Simulation summary

crystal  space group  case  theory  remark  result
C1 Ge2 Si9 Sn2  Cm  -  r2SCAN  -  Hill shear modulus 58.47 GPa; Hill Young's modulus EH 142.6 GPa; alloy formation enthalpy from the Cm parent compounds Ge4Si9C and Sn4Si9C 7.642 meV per atom; Hill-averaged Poisson ratio 0.220; longitudinal sound velocity vl (polycrystalline) 6.569 km s⁻¹; shear sound speed (polycrystalline) 3.937 km s⁻¹
C5 Nb1 Si4  I-4m2  Ge dopant on a C site (Ge(C)) (site 2 of 3), 1-in-25 replacement  PBEsol  -  substitution energy E_sub 3.40 eV
B2 Ga1 In1 Nb4  P-6m2  Ge dopant on an In site (Ge(In)), 1-in-4 replacement  optB88-vdW  -  density of states within about 0.4 eV of the Fermi energy 0.344 states/eV per atom
AgCuAl3  I4mm  (110) surface, 5.9 Å film  HSE06  doubtful: it includes the strain energy of another functional's geometry  E_surf 1.10 J m-2
Ag1 Co5 Ti4  P4/mmm  -  SevenNet-l3i5 (machine-learned potential)  -  lowest ω_opt(Γ) (< 0 if imaginary) 50.20 cm⁻¹
Au1 Ni1 Pd1 Ti1(100) slab  I-4m2  11.5 Å thick film  PBEsol  -  E_surf 2.22 J m-2
Bi1 Mn1 O5 V1  P1  -  PBEsol+U  -  highest spin moment of any atom 4.635 Bohr magnetons
Ca1 In1 N1  -  (100) thin film, around 11 Å in thickness, indices relative to the ordered structure's axes, outermost In exchanged for Ag  r2SCAN  -  density of states within about 0.2 eV of the Fermi energy 0.559 states/eV per atom
Cr6 Nb2 Sn1  Immm  -  r2SCAN  -  density of states within about 0.4 eV of the Fermi energy 0.754 states/eV per atom; alloy formation enthalpy from the I4/mmm parent compounds Nb8Sn and Cr8Sn 22.74 meV per atom
Co1 Ge1 V1(100) slab  Pnma  14.9 Å thick film  BEEF-vdW  doubtful: it includes the strain energy of another functional's geometry  E_surf 2.26 J m-2
La5 Sb1 Si2  Fmmm  Ga dopant on a Si site (Ga(Si)), 1-in-8 replacement  LDA  -  density of states within about 0.4 eV of the Fermi energy 1.127 states/eV per atom
Bi1 Ga1 O3(010) slab  Pmc2_1  5.9 Å thick film  HISS  -  electron affinity 3.25 eV
Ba2AgZn4Ge3  P-4m2  neutral Zn vacancy (site 2 of 3), 40-atom cell  r2SCAN+SOC  -  density of states within about 0.4 eV of the Fermi energy 0.334 states/eV per atom
Pd6Cu2Ge  C2/m  Bi substituting for Ge, 1 in 4  SG4  -  density of states within about 0.4 eV of the Fermi energy 0.615 states/eV per atom
C4 Ge3 Si2 Sn3  P1  -  r2SCAN  -  heat of formation 0.55 eV per atom
Hg1 Se1 Te2 Zn2  Pm  Cd dopant on a Zn site (Cd(Zn)) (site 4 of 4), Cd doping level: 25%  HSE06  -  a 7.627 Å; lattice parameter b 4.389 Å; c 10.73 Å; average distance from the dopant site to its 4 nearest neighbors 2.786 Å; relative change in volume per atom 3.264 %